Within DFT-r2SCAN, Pd3Se4 (space group Fd-3m) is found to have a plasma frequency ωp of 2.86 eV, a root mean square (RMS) electron velocity on the Fermi surface of 3.77 ×10⁵ m/s and a ρ0λ product of 23.7 ×10⁻¹⁶ Ω m².
Within r²SCAN+rVV10, Bi2In6Au (space group P2/m) is found to have a plasma frequency ωp of 4.41 eV, a root mean square (RMS) electron velocity on the Fermi surface of 7.84 ×10⁵ m/s, a ρ0λ product of 21.3 ×10⁻¹⁶ Ω m², a minimum plasma frequency of 3.55 eV, a maximum plasma frequency of 5.42 eV and a ρλ product along the best axis of 15.1 ×10⁻¹⁶ Ω m².
In3Ti4Sc2C3 (space group C2/c) was studied in DFT-r2SCAN, where its plasma frequency ωp equals 3.12 eV, its root mean square (RMS) electron velocity on the Fermi surface equals 3.71 ×10⁵ m/s, its ρ0λ product equals 19.9 ×10⁻¹⁶ Ω m², its minimum plasma frequency equals 1.25 eV, its maximum plasma frequency equals 3.76 eV and its ρλ product along the best axis equals 13.9 ×10⁻¹⁶ Ω m².
Within DFT-r2SCAN, Pd2Mg5 (space group Ibam) is found to have a plasma frequency ωp of 6.15 eV, a root mean square (RMS) electron velocity on the Fermi surface of 8.79 ×10⁵ m/s, a ρ0λ product of 12.3 ×10⁻¹⁶ Ω m², a minimum plasma frequency of 5.59 eV, a maximum plasma frequency of 6.86 eV and a ρλ product along the best axis of 10.4 ×10⁻¹⁶ Ω m².
Within DFT-r2SCAN, SnAl2Sc5 (space group I4/mcm) is found to have a plasma frequency ωp of 1.82 eV, a root mean square (RMS) electron velocity on the Fermi surface of 2.11 ×10⁵ m/s, a ρ0λ product of 34.3 ×10⁻¹⁶ Ω m², a minimum plasma frequency of 1.67 eV, a maximum plasma frequency of 1.89 eV and a ρλ product along the best axis of 30.7 ×10⁻¹⁶ Ω m².
Within r²SCAN+U, SnFeBa2O6 (space group Fm-3m) is found to have a plasma frequency ωp of 1.77 eV, a root mean square (RMS) electron velocity on the Fermi surface of 2.66 ×10⁵ m/s, a ρ0λ product of 49.6 ×10⁻¹⁶ Ω m² and a spin polarisation of the current of 100 %.
GaNb2Ta (space group P4/mmm) was studied in DFT-r2SCAN, where its plasma frequency ωp equals 3.61 eV, its root mean square (RMS) electron velocity on the Fermi surface equals 4.60 ×10⁵ m/s, its ρ0λ product equals 18.4 ×10⁻¹⁶ Ω m², its minimum plasma frequency equals 3.48 eV, its maximum plasma frequency equals 3.87 eV and its ρλ product along the best axis equals 16.3 ×10⁻¹⁶ Ω m².
Zn2Sm (space group Imma) was studied in DFT-r2SCAN, where its plasma frequency ωp equals 3.90 eV, its root mean square (RMS) electron velocity on the Fermi surface equals 3.92 ×10⁵ m/s, its ρ0λ product equals 14.2 ×10⁻¹⁶ Ω m², its minimum plasma frequency equals 3.38 eV, its maximum plasma frequency equals 4.27 eV and its ρλ product along the best axis equals 13.2 ×10⁻¹⁶ Ω m².
Within DFT-r2SCAN, OsDy2B6 (space group Pbam) is found to have a plasma frequency ωp of 1.63 eV, a root mean square (RMS) electron velocity on the Fermi surface of 3.94 ×10⁵ m/s, a ρ0λ product of 78.2 ×10⁻¹⁶ Ω m², a minimum plasma frequency of 1.15 eV, a maximum plasma frequency of 1.85 eV and a ρλ product along the best axis of 64.5 ×10⁻¹⁶ Ω m².
Within DFT-r2SCAN, BiSc2N (space group P4/nmm) is found to have a plasma frequency ωp of 1.57 eV, a root mean square (RMS) electron velocity on the Fermi surface of 4.29 ×10⁵ m/s, a ρ0λ product of 91.3 ×10⁻¹⁶ Ω m², a minimum plasma frequency of 1.43 eV, a maximum plasma frequency of 1.63 eV and a ρλ product along the best axis of 85.0 ×10⁻¹⁶ Ω m².
Within DFT-r2SCAN, Pd8Mn2Te (space group C2/m) is found to have a plasma frequency ωp of 3.10 eV, a root mean square (RMS) electron velocity on the Fermi surface of 3.60 ×10⁵ m/s, a ρ0λ product of 20.4 ×10⁻¹⁶ Ω m², a minimum plasma frequency of 2.90 eV, a maximum plasma frequency of 3.26 eV and a ρλ product along the best axis of 19.0 ×10⁻¹⁶ Ω m².
Sn3Gd5O (space group I4/mcm) was studied in DFT-r2SCAN, where its plasma frequency ωp equals 1.74 eV, its root mean square (RMS) electron velocity on the Fermi surface equals 3.11 ×10⁵ m/s, its ρ0λ product equals 53.7 ×10⁻¹⁶ Ω m², its minimum plasma frequency equals 1.05 eV, its maximum plasma frequency equals 2.00 eV and its ρλ product along the best axis equals 41.5 ×10⁻¹⁶ Ω m².
Within r²SCAN+rVV10, La6PtSe3S2 (space group C2/m) is found to have a plasma frequency ωp of 2.37 eV, a root mean square (RMS) electron velocity on the Fermi surface of 3.44 ×10⁵ m/s, a ρ0λ product of 32.3 ×10⁻¹⁶ Ω m², a minimum plasma frequency of 1.56 eV, a maximum plasma frequency of 2.90 eV and a ρλ product along the best axis of 22.9 ×10⁻¹⁶ Ω m².
Sn3Pt2Sc3 (space group P-62m) was studied in DFT-r2SCAN, where its plasma frequency ωp equals 4.34 eV, its root mean square (RMS) electron velocity on the Fermi surface equals 5.71 ×10⁵ m/s, its ρ0λ product equals 15.8 ×10⁻¹⁶ Ω m², its minimum plasma frequency equals 3.48 eV, its maximum plasma frequency equals 5.69 eV and its ρλ product along the best axis equals 9.95 ×10⁻¹⁶ Ω m².
Within DFT-r2SCAN, IrFeMn2 (space group I-4m2) is found to have a plasma frequency ωp of 3.95 eV, a root mean square (RMS) electron velocity on the Fermi surface of 4.48 ×10⁵ m/s, a ρ0λ product of 15.7 ×10⁻¹⁶ Ω m², a minimum plasma frequency of 3.55 eV, a maximum plasma frequency of 4.65 eV and a ρλ product along the best axis of 11.8 ×10⁻¹⁶ Ω m².
La4GaAsSe2 (space group P2/m) was studied in r²SCAN+rVV10, where its plasma frequency ωp equals 1.91 eV, its root mean square (RMS) electron velocity on the Fermi surface equals 3.77 ×10⁵ m/s, its ρ0λ product equals 53.7 ×10⁻¹⁶ Ω m², its minimum plasma frequency equals 1.86 eV, its maximum plasma frequency equals 1.96 eV and its ρλ product along the best axis equals 49.0 ×10⁻¹⁶ Ω m².